First-principles data

bond-breaking step MoBr4* → MoBr3* + Br* on bromine-precovered molybdenum (110), 5.3 Br nm⁻², slab area 1.12 × 10⁻¹⁴ cm² per cell
functional: RPBE//rev-vdW-DF2
remark: the layer rearranges into a higher form than its reference, and a lower one may exist; the barrier may be too high, as the path starts above the reactants' lowest state; no saddle, and the path may rise further
ΔE from the separately adsorbed products to the top of the proposed path: 1.37 eV